Calculated properties

a-InGaZnO4 (cooling rate 3 K/ps), O atom (bonded to 1 Ga and 3 Zn; 3.06 Å from the defect) at an O vacancy (charge 0; the missing O was bonded to 2 In and 1 Zn; nearest metals Zn at 1.6 Å, In at 1.9 Å, In at 1.9 Å, Ga at 3.3 Å and Zn at 3.6 Å)
functional: DFT-r2SCAN
remark: such values missed their lab check; a learned potential made the glass
¹⁷O NMR quadrupolar coupling parameter C_Q: -2.82 MHz
quadrupole asymmetry parameter η: 0.78

amorphous 4:1:1 indium-gallium-zinc oxide, O atom (bonded to 1 In, 2 Ga and 1 Zn; 2.67 Å from the defect) at an O vacancy holding two H (charge 0; as two H on metals; the missing O was bonded to 3 In and 1 Zn; nearest metals In at 2.1 Å, In at 2.1 Å, In at 2.1 Å, In at 3.3 Å and In at 3.8 Å)
functional: LAK on r²SCAN geometries
remark: such values missed their lab check; a learned potential made the glass; includes a lasting rearrangement of the glass
¹⁷O NMR quadrupolar coupling parameter C_Q: 2.80 MHz

In2O3 with an amorphous structure, O atom (bonded to 4 In; 3.57 Å from the defect) at interstitial H (charge -1; as H on metal; nearest metals In at 1.8 Å, In at 2.0 Å, In at 2.5 Å, In at 3.3 Å and In at 3.7 Å)
functional: LAK on r²SCAN geometries
remark: such values missed their lab check; a learned potential made the glass; usually not the lowest form at this charge
¹⁷O NMR quadrupolar coupling parameter C_Q: -2.92 MHz

amorphous In-Ga-Zn oxide (In:Ga:Zn = 3:2:1), O atom (bonded to 1 In, 2 Ga and 1 Zn at 1.89 to 2.24 Å), defect-free, quenched sample 2
functional: HSE06 on r²SCAN geometries
remark: such values missed their lab check; a learned potential made the glass
¹⁷O NMR quadrupolar coupling parameter C_Q: -1.96 MHz

amorphous In-Ga-Zn oxide (In:Ga:Zn = 1:1:4), O atom (bonded to 2 In and 2 Zn; 3.05 Å from the defect) at an O vacancy (charge +2; the missing O was bonded to 1 In, 1 Ga and 1 Zn; nearest metals In at 2.2 Å, Zn at 2.3 Å, Ga at 2.8 Å, Zn at 3.1 Å and Zn at 3.4 Å)
functional: DFT-r2SCAN
remark: such values missed their lab check; a learned potential made the glass
¹⁷O NMR quadrupolar coupling parameter C_Q: 2.27 MHz
quadrupole asymmetry parameter η: 0.64

amorphous 2:1:1 indium-gallium-zinc oxide, O atom (bonded to 3 In and 1 Ga at 2.06 to 2.28 Å), defect-free quenched configuration #1
functional: LAK on r²SCAN geometries
remark: such values missed their lab check; a learned potential made the glass
¹⁷O NMR quadrupolar coupling parameter C_Q: -1.81 MHz

amorphous In-Zn oxide (In:Zn = 1:1), O atom (bonded to 3 In and 2 Zn at 1.98 to 2.57 Å), defect-free, quenched sample 3
functional: HSE06 on r²SCAN geometries
remark: such values missed their lab check; a learned potential made the glass
¹⁷O NMR quadrupolar coupling parameter C_Q: -3.29 MHz

amorphous 10:1:1 indium-gallium-zinc oxide, O atom (bonded to 3 In and 1 Ga at 2.00 to 2.30 Å), defect-free quenched configuration #3
functional: HSE06 on r²SCAN geometries
remark: such values missed their lab check; a learned potential made the glass; the sign means little, as η is near 1
¹⁷O NMR quadrupolar coupling parameter C_Q: -1.03 MHz

amorphous In-Ga-Zn oxide (In:Ga:Zn = 2:1:2), O atom (bonded to 1 In and 3 Zn; 3.34 Å from the defect) at an O vacancy (charge +2; the missing O was bonded to 1 In, 1 Ga and 1 Zn; nearest metals Zn at 2.3 Å, Ga at 2.7 Å, In at 3.0 Å, In at 3.1 Å and Ga at 3.4 Å)
functional: LAK on r²SCAN geometries
remark: such values missed their lab check; a learned potential made the glass
¹⁷O NMR quadrupolar coupling parameter C_Q: -2.49 MHz

amorphous 3:1:2 indium-gallium-zinc oxide, O atom (bonded to 1 In, 1 Ga and 1 Zn at 1.84 to 2.32 Å), defect-free quenched configuration #4
functional: r²SCAN with semicore states
remark: such values missed their lab check; a learned potential made the glass
¹⁷O NMR quadrupolar coupling parameter C_Q: -3.48 MHz

amorphous 2:2:1 indium-gallium-zinc oxide, O atom (bonded to 3 In and 1 Zn; to 3 In without the defect; 3.15 Å from the defect) at interstitial H (charge -1; as a hydroxyl; nearest metals Zn at 2.6 Å, In at 2.7 Å, In at 2.8 Å, In at 3.0 Å and Ga at 3.2 Å)
functional: LAK on r²SCAN geometries
remark: such values missed their lab check; a learned potential made the glass; metals trap two of the electrons, and in HSE06 such forms are almost never as stable as charge +1; includes a lasting rearrangement of the glass
¹⁷O NMR quadrupolar coupling parameter C_Q: -2.64 MHz

amorphous 4:2:3 indium-gallium-zinc oxide, O atom (bonded to 2 In, 1 Ga and 1 Zn; to 2 In and 1 Zn without the defect; 3.08 Å from the defect) at an O vacancy (charge +2; the missing O was bonded to 4 In; nearest metals In at 2.3 Å, In at 2.3 Å, In at 2.6 Å, In at 2.6 Å and In at 3.3 Å)
functional: LAK on r²SCAN geometries
remark: such values missed their lab check; a learned potential made the glass
¹⁷O NMR quadrupolar coupling parameter C_Q: -1.81 MHz